First-principles data

Compound & Space group & Functional & Lowest Eu²⁺ 4f–5d absorption energy [eV] & 5d → 4f emission energy Eem of Eu²⁺ [eV] \\
\hline
CsBaBr3 & R3c & r2SCAN+U ΔSCF, scaled to measurement & 3.01 & 2.72 \\
monoclinic Sr3PO4N & Cc, #9 & r2SCAN+U ΔSCF, scaled to measurement & 2.32 & 1.98 \\
tetragonal ordered Na0.5Li1.5Se & P-4m2, #115 & r2SCAN+U ΔSCF, scaled to measurement & 2.42 & 2.14 \\